Relaxed structures from a DFT study of an O vacancy near the interface of Al2O3 on As-terminated GaAs(001)

They can include metastable forms and reference structures, such as a clean host or a free molecule. Learned potentials proposed many of the starting structures, and made any amorphous part.

A periodic cell (Al112As112Ga96H8O155, charge +1, net moment 1 μB), relaxed in HSE06:
483
Lattice="11.3358 11.3358 0 -11.3358 11.3358 0 -0.0883 -0.3394 31.3893" pbc="T T T"
As -1.705 3.476 0.025
As -1.699 14.812 0.025
As 1.119 17.856 0.242
As 1.109 6.511 0.251
As -3.793 7.337 0.297
As -7.708 14.862 0.263
As 3.626 14.868 0.256
As -3.789 18.67 0.309
As -10.464 11.749 0.376
As 0.869 11.751 0.374
H 0.039 5.46 0.507
As -1.008 10.033 0.546
H 0.049 16.802 0.488
As -1.005 21.369 0.552
As -6.475 10.161 0.731
As 4.864 10.162 0.738
As -4.77 11.93 0.906
As 6.568 11.932 0.911
Ga -2.754 5.298 1.385
Ga -2.753 16.63 1.385
Ga -0.169 2.538 1.621
Ga -0.17 13.878 1.626
Ga 2.711 5.284 1.685
Ga -5.953 14.022 1.746
Ga 5.381 14.024 1.742
Ga 2.709 16.623 1.683
Ga 0.042 8.075 1.792
Ga 0.045 19.408 1.791
Ga -5.439 8.186 1.871
Ga 5.899 8.184 1.876
Ga -8.579 11.029 1.877
Ga 2.758 11.03 1.875
Ga 8.578 10.949 2.073
Ga -2.759 10.95 2.069
As 4.235 6.75 3.044
As -4.261 15.321 2.992
As 7.073 15.323 2.99
As 4.236 18.087 3.043
As 1.325 3.866 3.149
As -1.491 6.69 3.11
As -1.489 18.024 3.11
As 1.442 9.493 3.238
As 1.326 15.205 3.15
As 1.443 20.827 3.24
As -7.21 12.512 3.276
As -1.401 12.51 3.289
As 4.125 12.515 3.274
As 9.936 12.511 3.289
As -4.191 9.547 3.445
As 7.146 9.548 3.448
Ga -5.686 16.673 4.499
Ga 5.65 16.674 4.499
Ga -0.064 5.306 4.561
Ga 2.869 8.084 4.619
Ga 0.002 10.98 4.626
Ga -2.931 13.92 4.577
Ga 8.405 13.921 4.575
Ga -0.063 16.643 4.564
Ga 2.869 19.419 4.621
Ga 0.002 22.316 4.628
Ga -2.782 8.054 4.714
Ga -5.731 11.048 4.657
Ga 5.605 11.05 4.656
Ga -8.624 13.887 4.685
Ga 2.712 13.889 4.685
Ga -2.78 19.389 4.715
As -1.485 3.937 6.031
As -4.306 6.694 6.045
As 1.393 6.696 6.003
As -7.122 9.574 6.041
As 4.214 9.574 6.038
As -4.289 12.466 6.031
As 7.047 12.467 6.03
As -7.112 15.297 6
As -1.485 15.274 6.033
As 4.224 15.298 6
As -4.306 18.03 6.045
As 1.394 18.033 6.006
As -1.399 9.56 6.057
As -9.967 12.401 6.083
As 1.37 12.401 6.08
As -1.399 20.895 6.06
Ga 0.016 8.137 7.448
Ga -2.86 11.004 7.432
Ga 8.475 11.004 7.435
Ga -5.718 13.872 7.442
Ga 5.618 13.871 7.441
Ga -0.074 2.493 7.456
Ga -2.884 5.316 7.485
Ga 2.807 5.331 7.466
Ga -5.693 8.166 7.452
Ga 5.643 8.167 7.451
Ga -8.533 10.987 7.486
Ga 2.805 10.987 7.482
Ga -0.073 13.827 7.454
Ga -2.885 16.653 7.488
Ga 2.807 16.666 7.467
Ga 0.015 19.473 7.454
As 1.372 3.901 8.869
As -1.441 6.752 8.861
As 4.216 6.767 8.882
As -4.274 9.587 8.865
As 1.393 9.553 8.887
As 7.06 9.587 8.867
As -7.107 12.435 8.869
As -1.466 12.41 8.888
As 4.23 12.433 8.868
As 9.867 12.413 8.892
As -4.303 15.244 8.899
As 1.372 15.233 8.869
As 7.034 15.244 8.897
As -1.444 18.087 8.867
As 4.216 18.102 8.883
As 1.391 20.891 8.893
Ga -0.049 5.323 10.287
Ga -2.856 8.161 10.286
Ga 2.804 8.164 10.326
Ga -5.677 11.029 10.287
Ga -0.045 10.961 10.287
Ga 5.659 11.03 10.292
Ga -8.538 13.832 10.3
Ga -2.886 13.826 10.313
Ga 2.798 13.827 10.298
Ga 8.448 13.829 10.318
Ga -0.052 16.65 10.288
Ga -5.7 16.694 10.302
Ga 5.637 16.692 10.298
Ga -2.86 19.499 10.294
Ga 2.802 19.497 10.327
Ga -0.049 22.3 10.294
As -1.507 3.958 11.72
As -4.256 6.745 11.729
As 1.376 6.716 11.722
As -7.108 9.622 11.697
As -1.477 9.57 11.736
As 4.229 9.619 11.699
As -9.959 12.384 11.687
As 1.381 12.372 11.684
As -7.118 15.284 11.709
As -1.505 15.28 11.725
As 4.221 15.28 11.704
As 1.37 18.048 11.716
As -4.257 18.076 11.737
As -1.485 20.914 11.743
As -4.262 12.408 11.758
As 7.073 12.41 11.765
Ga -0.099 2.464 13.027
Ga -0.096 13.779 13.027
Ga -0.083 8.099 13.116
Ga -5.658 8.225 13.073
Ga 5.68 8.228 13.081
Ga -8.516 11.02 13.147
Ga -5.659 13.908 13.111
Ga 5.673 13.909 13.118
Ga -0.096 19.427 13.107
Ga 2.791 5.32 13.171
Ga -2.855 10.985 13.216
Ga 2.824 11.016 13.152
Ga 8.479 10.998 13.238
Ga 2.787 16.648 13.157
Ga -2.899 5.342 13.251
Ga -2.901 16.661 13.255
As 1.352 15.104 14.443
As 1.341 3.789 14.454
As 4.29 6.815 14.502
As 1.368 9.507 14.479
As -7.096 12.541 14.499
As 4.241 12.534 14.509
As 4.272 18.16 14.487
As 1.35 20.848 14.455
As 7.025 9.55 14.633
As -4.317 9.557 14.625
As -1.396 12.416 14.57
As 9.933 12.457 14.575
As -1.441 6.745 14.679
As -4.308 15.214 14.707
As 7.033 15.233 14.702
As -1.445 18.07 14.672
Ga -0.118 5.066 15.931
Ga 2.83 8.181 15.911
Ga 0.104 10.974 15.945
Ga -5.708 11.132 15.917
Ga 5.656 11.147 15.923
Ga -0.127 16.373 15.9
Ga 2.796 19.516 15.891
Ga 0.084 22.318 15.917
Ga -8.56 13.847 16.003
Ga 2.782 13.841 16.014
Ga 5.448 16.641 16
Ga -5.855 16.651 16.032
Ga -2.806 8.254 16.119
Ga -2.801 13.763 16.117
Ga 8.527 13.797 16.141
Ga -2.804 19.567 16.133
As 1.932 6.077 17.016
As 1.91 17.409 16.989
As -7.694 10.217 17.13
As -1.786 10.172 17.202
As 3.685 10.206 17.166
As 9.523 10.189 17.152
As 3.678 4.369 17.447
As -9.495 11.949 17.398
As 1.864 11.931 17.436
As 3.667 15.714 17.444
As -4.299 6.709 17.498
As -1.193 14.917 17.518
As -4.269 18.003 17.509
As -1.235 3.669 17.569
As -4.306 12.319 17.581
As 7.029 12.368 17.58
H -5.398 13.392 17.82
H 5.931 13.447 17.773
H 1.47 6.342 18.434
H 1.447 17.688 18.398
Al -2.68 5.276 18.65
Al -2.627 16.525 18.592
Al -1.285 9.75 19.438
Al 10.001 9.845 19.416
Al 4.267 10.248 19.501
Al -7.172 10.274 19.469
Al -5.073 7.439 19.664
Al 6.419 7.375 19.72
O -1.611 17.435 19.711
O -1.706 6.208 19.814
O -0.276 8.276 19.944
O -6.399 8.721 19.95
O -0.479 19.671 19.95
O 5.09 8.716 20.021
O -3.015 9.934 20.142
O 8.377 10.125 20.13
O -6.063 11.592 20.085
O 5.309 11.619 20.105
O -3.144 15.632 20.148
O -3.154 4.354 20.197
O -8.822 10.299 20.167
O 2.603 10.316 20.196
Al -4.08 11.413 20.2
O 2.157 18.805 20.238
O 2.303 7.475 20.262
Al 7.263 11.47 20.289
O -8.622 13.309 20.268
O 2.725 13.32 20.286
O -6.28 6.26 20.421
Al 1.29 9.07 20.413
O 0.061 10.608 20.447
Al -9.879 11.898 20.416
Al 1.484 11.905 20.389
O -5.846 14.546 20.417
O 5.47 14.582 20.434
Al 1.136 20.404 20.397
O 0.021 21.993 20.428
O 5.16 6.231 20.466
O -3.06 12.873 20.526
O 0.249 1.967 20.615
O 0.358 4.661 20.612
O 8.252 12.944 20.572
Al -6.905 13.108 20.576
Al 4.442 13.123 20.585
O 0.257 13.274 20.601
O 0.335 15.942 20.638
Al -7.478 7.539 20.684
Al 4 7.532 20.739
O 2.866 4.647 20.819
Al 1.611 5.889 20.79
O 7.745 7.738 20.807
Al -4.074 14.348 20.797
Al 7.236 14.405 20.829
O 2.815 16.008 20.822
Al 1.511 17.224 20.813
Al 1.528 3.257 20.945
Al -1.467 16.08 20.933
Al -1.757 18.749 20.931
Al -1.458 4.746 20.956
Al 1.522 14.59 20.954
Al 4.622 4.665 21.13
Al -1.361 7.392 21.058
Al 4.567 16.031 21.136
Al -1.358 1.655 21.293
Al -1.353 12.979 21.275
Al 7.868 9.242 21.859
Al -3.443 9.318 21.895
O -1.643 3.267 22.078
O -1.715 8.856 22.078
O 7.207 10.925 22.126
O -4.106 10.958 22.109
O -1.652 14.576 22.058
O -1.491 6.04 22.249
O 1.083 9.014 22.182
O -1.606 17.377 22.184
O -1.74 20.238 22.156
O 1.036 20.379 22.171
O -9.564 11.945 22.284
O 1.75 11.928 22.287
O -6.943 13.029 22.345
O -7.596 7.724 22.418
Al -0.329 10.157 22.365
O 4.397 13.014 22.354
Al -0.42 21.462 22.393
O 1.347 6.354 22.506
O 3.806 7.694 22.469
O -1.202 11.715 22.486
O 10.136 11.745 22.512
O 1.311 17.694 22.527
O -4.314 14.193 22.575
O 7.007 14.232 22.604
O -6.463 15.833 22.849
O 4.845 15.886 22.843
O 1.471 3.437 22.889
O -7.15 10.248 22.909
O 1.47 14.766 22.898
Al 2.115 7.883 23.038
O -4.627 8.456 23.042
O 4.118 10.218 22.958
Al -7.927 11.713 23.016
Al 3.392 11.706 23.015
Al 2.055 19.245 23.014
O 6.692 8.534 23.179
Al -6.38 8.796 23.2
Al 4.957 8.814 23.294
Al -2.768 3.049 23.426
Al -5.89 13.947 23.429
Al -2.767 14.386 23.414
Al 5.462 13.889 23.46
Al 1.347 1.786 23.571
Al 1.347 13.124 23.577
Al 1.319 5.047 23.714
Al -3.818 11.592 23.746
Al 1.306 16.383 23.718
Al 7.533 11.55 23.757
Al -1.801 17.259 23.91
Al -1.772 5.912 23.975
O -0.136 10.3 24.175
O -2.679 12.88 24.241
O 8.642 12.88 24.248
O -0.121 21.672 24.191
O -2.842 4.502 24.365
O -2.568 7.404 24.431
O -5.318 12.274 24.361
O 6.026 12.255 24.367
O -2.855 15.834 24.355
O -2.686 10.392 24.513
Al -1.283 11.729 24.534
O -8.59 12.454 24.49
O 2.746 12.456 24.489
O -2.578 18.721 24.462
O -0.025 1.8 24.619
Al 4.62 5.046 24.586
O 2.779 5.604 24.577
O 8.673 10.412 24.57
Al 10.057 11.744 24.551
O -0.027 13.104 24.616
Al 4.606 16.378 24.571
O 2.765 16.931 24.583
O -0.207 5.359 24.691
O 2.07 8.466 24.682
O -0.24 16.689 24.657
O 2.083 19.836 24.659
Al -4.567 7.652 24.784
Al 6.76 7.664 24.825
O -6.351 8.263 24.878
O -6.364 14.649 24.945
O 4.969 14.647 24.936
O -5.036 5.932 25.003
O 4.947 8.249 24.958
O -5.044 17.268 25.011
Al -2.207 8.891 25.342
Al -2.203 20.218 25.34
Al 0.788 9.507 25.395
Al 0.796 20.864 25.398
Al -3.84 4.884 25.832
Al -7.815 8.993 25.772
Al 3.495 9.003 25.816
Al -3.838 16.219 25.828
O -7.079 10.59 25.927
O 4.255 10.597 25.953
Al -5.721 11.697 25.99
Al 5.619 11.694 26.005
O -3.75 8.51 26.243
Al -8.473 11.877 26.18
Al 2.865 11.876 26.179
O 7.591 8.516 26.266
O -0.6 8.744 26.285
O -0.59 20.083 26.282
Al -0.003 1.979 26.4
Al 2.759 6.03 26.374
O 1.922 10.339 26.379
O -9.417 10.354 26.396
Al -0.015 13.298 26.403
Al 2.751 17.355 26.372
O 4.168 5.031 26.469
Al -0.485 5.116 26.54
O -1.028 11.821 26.495
O 10.318 11.848 26.508
Al -0.507 16.446 26.499
O 4.169 16.365 26.46
O -2.342 5.616 26.579
O -2.349 16.939 26.59
Al -6.591 14.714 26.721
Al 4.745 14.715 26.715
O 1.724 1.872 26.816
O -6.871 12.843 26.828
O 4.469 12.85 26.827
O 1.718 13.196 26.807
O -4.343 11.379 26.915
O 6.996 11.391 26.929
O 1.157 16.933 26.944
O 3.204 19.011 26.934
O -0.71 3.454 26.981
O 1.18 5.596 26.967
O 3.185 7.678 26.967
O -0.715 14.787 26.956
O -4.772 15.164 26.956
O 6.563 15.163 26.953
Al -3.615 8.398 27.974
Al 7.73 8.4 27.991
Al -0.209 8.675 28.11
Al -0.205 20.018 28.1
Al -0.999 11.631 28.27
Al 10.345 11.643 28.277
Al -2.499 5.653 28.361
O -7.551 14.487 28.412
O 3.773 14.487 28.406
Al -2.499 16.98 28.367
O -3.907 6.734 28.471
Al 1.743 13.691 28.55
O -3.897 18.071 28.489
Al 1.74 2.355 28.563
O -0.768 5.522 28.59
O -1.922 8.596 28.606
Al -4.387 11.46 28.63
Al 6.953 11.464 28.643
O -0.773 16.847 28.607
O -1.913 19.939 28.614
O -0.108 1.758 28.722
O 1.057 7.614 28.675
O 0.207 10.33 28.66
Al -6.876 12.728 28.735
Al 4.459 12.731 28.737
O -0.12 13.093 28.692
Al -4.513 14.902 28.728
Al 6.819 14.908 28.729
O 1.061 18.95 28.651
Al 2.976 19.045 28.732
O 0.207 21.669 28.664
Al 2.978 7.706 28.76
O -2.85 4.032 28.868
Al 1.074 5.735 28.899
O -2.845 15.354 28.869
Al 1.064 17.069 28.876
O -6.185 11.091 28.984
O 5.153 11.095 28.992
O -5.086 13.258 28.973
O 6.245 13.265 28.98
Al -0.778 14.861 29.043
O 2.926 17.231 29.039
Al -0.773 3.521 29.053
O 1.075 3.892 29.135
O 2.933 5.898 29.077
O -2.527 11.335 29.101
O 8.816 11.348 29.109
O -8.657 12.226 29.063
O 2.675 12.224 29.055
O 1.073 15.224 29.121
O -4.22 9.528 29.202
O 7.126 9.536 29.215
O -6.488 7.792 29.275
O 4.854 7.794 29.289
O -8.387 9.425 29.361
O 2.951 9.428 29.373
O -5.654 16.195 29.395
O 5.672 16.198 29.387
Al 3.926 4.486 29.627
Al -9.572 10.747 29.551
Al 1.762 10.747 29.555
Al 3.915 15.826 29.616
Al -5.222 6.575 29.727
Al 6.119 6.573 29.739
Al -6.577 9.545 29.731
Al 4.763 9.548 29.739
Al -2.539 9.715 29.952
Al 8.812 9.728 29.954
H -4.482 11.764 30.84
H 6.857 11.765 30.844

A periodic cell (Al112As112Ga96H8O155), relaxed in HSE06:
483
Lattice="11.3358 11.3358 0 -11.3358 11.3358 0 -0.0883 -0.3394 31.3893" pbc="T T T"
As -1.7 3.477 0.032
As -1.704 14.812 0.035
As 1.119 6.52 0.253
As -3.795 7.334 0.305
As -7.712 14.868 0.262
As 3.622 14.868 0.263
As 1.116 17.855 0.253
As -3.797 18.666 0.308
As -10.468 11.748 0.377
As 0.867 11.748 0.377
H 0.049 5.466 0.5
H 0.046 16.801 0.503
As -1.01 10.031 0.55
As -1.01 21.368 0.55
As -6.475 10.16 0.734
As 4.861 10.159 0.736
As -4.77 11.931 0.908
As 6.565 11.931 0.911
Ga -2.754 5.296 1.388
Ga -2.756 16.631 1.391
Ga -0.168 2.541 1.627
Ga -0.17 13.877 1.629
Ga 2.712 5.287 1.689
Ga -5.956 14.023 1.744
Ga 5.379 14.025 1.743
Ga 2.709 16.623 1.689
Ga 0.044 8.074 1.795
Ga 0.042 19.409 1.796
Ga -5.439 8.186 1.876
Ga 5.896 8.185 1.878
Ga -8.579 11.029 1.876
Ga 2.757 11.029 1.877
Ga -2.76 10.951 2.071
Ga 8.576 10.95 2.072
As 4.236 6.751 3.049
As -4.264 15.321 2.995
As 7.073 15.322 2.992
As 4.236 18.087 3.047
As -1.49 6.69 3.112
As -1.492 18.026 3.114
As 1.327 3.868 3.153
As 1.443 9.493 3.241
As 1.326 15.204 3.154
As 1.442 20.828 3.241
As -7.211 12.513 3.276
As -1.4 12.509 3.292
As 4.125 12.514 3.275
As 9.936 12.51 3.291
As -4.19 9.548 3.447
As 7.146 9.548 3.448
Ga -5.685 16.674 4.504
Ga 5.651 16.674 4.501
Ga -0.063 5.307 4.564
Ga 2.87 8.085 4.623
Ga 0.003 10.981 4.63
Ga -2.93 13.921 4.579
Ga 8.406 13.921 4.576
Ga -0.064 16.643 4.566
Ga 2.87 19.421 4.622
Ga 0.003 22.317 4.629
Ga -2.781 8.054 4.716
Ga -5.731 11.05 4.658
Ga 5.605 11.051 4.658
Ga -8.623 13.888 4.688
Ga 2.713 13.888 4.687
Ga -2.781 19.39 4.718
As -1.484 3.938 6.032
As -4.304 6.695 6.046
As 1.395 6.697 6.005
As -7.12 9.575 6.041
As 4.216 9.575 6.041
As -4.288 12.466 6.032
As 7.049 12.467 6.03
As -7.11 15.297 6.002
As -1.484 15.274 6.034
As 4.226 15.298 6
As -4.304 18.031 6.049
As 1.395 18.033 6.006
As -1.398 9.559 6.059
As -9.965 12.402 6.083
As 1.372 12.402 6.083
As -1.397 20.896 6.06
Ga -2.858 11.004 7.435
Ga 8.478 11.006 7.435
Ga -5.715 13.872 7.444
Ga 5.622 13.874 7.442
Ga -0.072 2.493 7.457
Ga -2.882 5.317 7.488
Ga 2.809 5.331 7.468
Ga 0.018 8.137 7.452
Ga -5.691 8.167 7.454
Ga 5.644 8.169 7.455
Ga -8.53 10.988 7.487
Ga 2.807 10.988 7.487
Ga -0.071 13.829 7.457
Ga -2.882 16.653 7.491
Ga 2.81 16.667 7.468
Ga 0.018 19.474 7.453
As 1.374 3.901 8.868
As -1.439 6.752 8.862
As 4.218 6.767 8.883
As -4.272 9.587 8.866
As 1.395 9.554 8.889
As 7.064 9.59 8.866
As -7.103 12.434 8.869
As -1.463 12.411 8.89
As 4.234 12.435 8.868
As 9.87 12.413 8.891
As -4.299 15.244 8.9
As 1.377 15.236 8.868
As 7.036 15.245 8.898
As -1.438 18.089 8.865
As 4.219 18.103 8.883
As 1.394 20.891 8.892
Ga -0.047 5.321 10.289
Ga -2.854 8.161 10.291
Ga 2.806 8.163 10.329
Ga -5.673 11.03 10.291
Ga -0.043 10.962 10.291
Ga 5.666 11.035 10.293
Ga -8.535 13.832 10.299
Ga -2.882 13.825 10.317
Ga 2.805 13.833 10.3
Ga 8.451 13.83 10.319
Ga -5.696 16.694 10.302
Ga -0.044 16.656 10.289
Ga 5.642 16.696 10.303
Ga -2.854 19.5 10.292
Ga 2.806 19.499 10.329
Ga -0.045 22.3 10.292
As -1.505 3.958 11.72
As -4.254 6.747 11.734
As 1.378 6.715 11.721
As -7.104 9.621 11.696
As -1.474 9.57 11.737
As 4.237 9.621 11.693
As -9.955 12.382 11.683
As 1.388 12.378 11.679
As -7.113 15.283 11.705
As -1.5 15.288 11.718
As 4.225 15.285 11.706
As 1.381 18.049 11.721
As -4.252 18.079 11.732
As -1.479 20.912 11.739
As -4.256 12.406 11.761
As 7.075 12.417 11.767
Ga -0.095 2.462 13.024
Ga -0.088 13.791 13.02
Ga -0.086 8.094 13.12
Ga -5.654 8.231 13.083
Ga 5.685 8.23 13.079
Ga -8.511 11.02 13.146
Ga 2.836 11.022 13.144
Ga -5.655 13.908 13.111
Ga 5.682 13.923 13.127
Ga -0.087 19.43 13.111
Ga 2.796 5.319 13.168
Ga -2.85 10.98 13.228
Ga 8.484 10.994 13.231
Ga 2.803 16.656 13.172
Ga -2.896 5.34 13.258
Ga -2.895 16.667 13.252
As 1.347 3.785 14.447
As 1.36 15.111 14.442
As 4.295 6.816 14.495
As 1.384 9.506 14.456
As -7.09 12.539 14.495
As 4.248 12.539 14.503
As 4.291 18.159 14.504
As 1.361 20.848 14.457
As -4.307 9.548 14.635
As 7.03 9.552 14.629
As -1.384 12.428 14.554
As 9.938 12.448 14.566
As -1.445 6.746 14.681
As -4.3 15.22 14.698
As 7.027 15.25 14.715
As -1.438 18.072 14.671
Ga -0.124 5.057 15.917
Ga 2.832 8.182 15.904
Ga 0.118 10.973 15.913
Ga -5.694 11.137 15.916
Ga 5.657 11.147 15.919
Ga -0.114 16.379 15.905
Ga 2.816 19.527 15.899
Ga 0.093 22.318 15.917
Ga -8.554 13.845 15.999
Ga 2.794 13.85 16.014
Ga -5.848 16.653 16.026
Ga -2.796 13.761 16.108
Ga 8.526 13.793 16.12
Ga 5.498 16.698 16.068
Ga -2.8 19.569 16.134
Ga -2.826 8.217 16.161
As 1.928 6.077 16.998
As 1.919 17.419 16.992
As -7.676 10.221 17.143
As -1.767 10.165 17.142
As 3.686 10.21 17.157
As 9.533 10.188 17.152
As 3.68 4.373 17.436
As -9.486 11.948 17.397
As 1.867 11.936 17.416
As 3.675 15.723 17.448
As -1.233 3.645 17.544
As -1.195 14.925 17.513
As -4.272 18.01 17.51
As -4.326 6.758 17.597
As -4.297 12.34 17.565
As 7.031 12.368 17.571
H -5.382 13.424 17.776
H 5.932 13.446 17.763
H 1.474 6.35 18.416
H 1.446 17.695 18.4
Al -2.681 5.26 18.612
Al -2.626 16.533 18.591
Al -1.272 9.812 19.392
Al -1.324 21.18 19.416
Al -7.146 10.267 19.489
Al 4.253 10.256 19.498
O -1.651 6.163 19.741
Al 6.405 7.381 19.723
O -1.602 17.439 19.705
Al -4.868 7.516 19.914
O -0.346 8.31 19.931
O -6.367 8.745 19.999
O 5.075 8.721 20.012
O -0.462 19.671 19.951
O -2.928 10.062 20.074
O 8.385 10.127 20.126
O -6.053 11.613 20.074
O 5.305 11.623 20.1
O -3.145 15.65 20.147
O -3.148 4.348 20.174
O -8.811 10.314 20.167
O 2.592 10.308 20.192
Al -4.058 11.426 20.234
O 2.196 18.811 20.243
O 2.266 7.481 20.252
Al 7.263 11.468 20.285
O -8.62 13.317 20.268
O 2.727 13.324 20.274
Al 1.241 9.077 20.403
O 0.07 10.632 20.424
Al -9.874 11.901 20.412
Al 1.484 11.905 20.408
O -5.858 14.564 20.416
O 5.478 14.586 20.432
Al 1.161 20.404 20.396
O 0.029 21.992 20.427
O 5.14 6.243 20.462
O -6.2 6.273 20.496
O -3.074 12.905 20.549
O 0.25 1.964 20.609
O 0.357 4.646 20.612
O 8.255 12.94 20.567
Al -6.902 13.115 20.569
Al 4.442 13.132 20.581
O 0.261 13.285 20.61
O 0.355 15.955 20.633
Al -7.422 7.535 20.688
Al 3.968 7.543 20.72
O 2.852 4.662 20.812
Al 1.581 5.897 20.792
O 7.743 7.74 20.8
Al -4.086 14.374 20.796
Al 7.245 14.406 20.819
O 2.843 16.016 20.831
Al 1.541 17.233 20.812
Al 1.527 3.26 20.94
Al -1.455 4.752 20.927
Al -1.453 16.084 20.927
Al -1.752 18.751 20.925
Al -1.534 7.418 20.974
Al 1.533 14.595 20.951
Al 4.604 4.678 21.131
Al 4.598 16.045 21.147
Al -1.356 1.658 21.289
Al -1.353 12.983 21.277
Al -3.535 9.163 21.758
Al 7.868 9.242 21.855
O -1.642 3.269 22.069
O -1.763 8.866 22.078
O -4.126 10.875 22.068
O 7.204 10.922 22.12
O -1.646 14.587 22.059
O -1.542 6.052 22.198
O 1.051 9.024 22.172
O -1.602 17.38 22.179
O -1.739 20.237 22.15
O 1.043 20.383 22.169
O -9.569 11.949 22.283
O 1.776 11.946 22.283
O -6.941 13.018 22.34
O 4.401 13.028 22.349
O -7.591 7.71 22.43
Al -0.407 10.116 22.359
Al -0.415 21.461 22.381
O 1.34 6.357 22.509
O 3.782 7.714 22.451
O -1.2 11.718 22.482
O 10.138 11.744 22.507
O 1.314 17.696 22.526
O -4.326 14.221 22.573
O 7.012 14.239 22.594
O -6.483 15.843 22.847
O 1.472 3.437 22.884
O 1.472 14.768 22.896
O 4.852 15.841 22.863
Al 2.088 7.9 23.019
O -7.205 10.225 22.971
O 4.128 10.232 22.968
Al -7.936 11.712 23.016
Al 3.407 11.723 23.023
Al 2.062 19.247 23.011
O -4.658 8.483 23.161
O 6.685 8.527 23.171
Al -6.404 8.785 23.252
Al 4.948 8.812 23.281
Al -2.767 3.055 23.417
Al -5.881 13.92 23.431
Al 5.446 13.951 23.439
Al -2.774 14.38 23.404
Al 1.344 1.79 23.566
Al 1.343 13.122 23.567
Al 1.316 5.047 23.704
Al -3.817 11.526 23.697
Al 7.516 11.56 23.749
Al 1.307 16.384 23.711
Al -1.783 5.919 23.925
Al -1.802 17.255 23.903
O -0.15 10.296 24.169
O -2.702 12.859 24.202
O 8.638 12.883 24.238
O -0.136 21.663 24.187
O -5.309 12.242 24.337
O -2.842 4.505 24.363
O 6.015 12.266 24.363
O -2.85 15.826 24.357
O -2.56 7.385 24.452
O -2.681 10.399 24.545
Al -1.297 11.724 24.521
Al 10.048 11.742 24.533
O -8.593 12.464 24.489
O 2.74 12.465 24.494
O -2.581 18.717 24.459
O -0.029 1.794 24.613
Al 4.613 5.036 24.578
O 2.771 5.591 24.58
O 8.659 10.415 24.562
O -0.037 13.106 24.604
Al 4.604 16.379 24.594
O 2.762 16.919 24.589
O -0.222 5.352 24.662
O 2.062 8.47 24.67
O -0.241 16.686 24.654
O 2.054 19.808 24.668
Al -4.603 7.657 24.818
Al 6.749 7.66 24.817
O -6.411 8.23 24.929
O 4.938 8.242 24.946
O -6.348 14.641 24.94
O -5.046 5.926 25.021
O 4.968 14.648 24.955
O -5.047 17.264 25.011
Al -2.215 8.881 25.331
Al -2.214 20.221 25.33
Al 0.777 9.508 25.385
Al 0.779 20.851 25.391
Al -3.835 4.885 25.832
Al -7.852 8.998 25.791
Al 3.486 9 25.802
Al -3.839 16.216 25.823
O -7.083 10.588 25.944
O 4.247 10.594 25.952
Al -5.715 11.687 25.976
Al 5.609 11.699 25.994
Al -8.471 11.871 26.173
Al 2.856 11.873 26.178
O -3.756 8.504 26.256
O 7.583 8.512 26.261
O -0.603 8.744 26.286
O -0.605 20.083 26.285
Al -0.007 1.972 26.392
Al 2.749 6.021 26.368
O -9.417 10.338 26.38
O 1.912 10.338 26.374
Al -0.02 13.301 26.382
Al 2.739 17.36 26.373
O 4.159 5.019 26.465
Al -0.499 5.108 26.502
O -1.032 11.835 26.5
O 10.311 11.846 26.506
Al -0.51 16.439 26.488
O 4.157 16.369 26.479
O -2.339 5.602 26.597
O -2.347 16.933 26.594
Al -6.587 14.707 26.715
Al 4.741 14.717 26.727
O 1.718 1.856 26.817
O -6.866 12.841 26.82
O 4.458 12.847 26.831
O 1.703 13.189 26.816
O -4.349 11.381 26.919
O 6.982 11.389 26.925
O -0.705 3.452 26.974
O 1.158 5.599 26.956
O 3.177 7.673 26.957
O -0.713 14.783 26.96
O -4.772 15.164 26.957
O 6.562 15.168 26.961
O 1.144 16.935 26.952
O 3.17 19.012 26.955
Al -3.611 8.391 27.982
Al 7.724 8.396 27.985
Al -0.211 8.678 28.101
Al -0.215 20.016 28.101
Al -1.003 11.637 28.27
Al 10.337 11.643 28.274
Al -2.497 5.641 28.374
O -7.55 14.48 28.409
O 3.783 14.486 28.414
Al -2.503 16.975 28.369
O -3.901 6.729 28.486
O -3.902 18.068 28.488
Al 1.733 2.346 28.56
O -0.773 5.505 28.628
O -1.92 8.595 28.613
Al -4.39 11.455 28.631
Al 6.944 11.464 28.637
Al 1.713 13.678 28.559
O -0.782 16.838 28.631
O -1.921 19.937 28.615
O -0.116 1.758 28.726
O 1.05 7.612 28.67
Al 2.969 7.703 28.749
O 0.203 10.333 28.661
Al -6.877 12.723 28.726
Al 4.452 12.73 28.734
O -0.131 13.094 28.724
Al -4.519 14.899 28.727
Al 6.816 14.904 28.732
O 1.044 18.947 28.669
Al 2.963 19.039 28.747
O 0.203 21.669 28.661
O -2.852 4.019 28.878
Al 1.064 5.731 28.885
O -2.851 15.349 28.874
Al 1.054 17.065 28.881
O -6.188 11.087 28.99
O 5.145 11.094 28.996
O -5.09 13.255 28.976
O 6.243 13.261 28.981
Al -0.771 3.526 29.054
O 1.081 3.887 29.131
O 2.925 5.893 29.061
O -2.53 11.337 29.104
O 8.808 11.344 29.105
O -8.66 12.221 29.062
O 2.667 12.224 29.062
Al -0.785 14.864 29.055
O 1.069 15.221 29.129
O 2.915 17.229 29.058
O -4.219 9.524 29.208
O 7.116 9.531 29.212
O -6.493 7.787 29.284
O 4.846 7.789 29.286
O -8.393 9.422 29.371
O 2.946 9.424 29.369
O -5.661 16.193 29.393
O 5.671 16.196 29.397
Al 3.916 4.483 29.617
Al -9.578 10.745 29.552
Al 1.757 10.743 29.555
Al 3.912 15.824 29.62
Al -5.224 6.572 29.734
Al 6.113 6.57 29.735
Al -6.581 9.541 29.733
Al 4.759 9.544 29.734
Al -2.536 9.717 29.951
Al 8.801 9.725 29.951
H -4.483 11.764 30.842
H 6.854 11.764 30.845
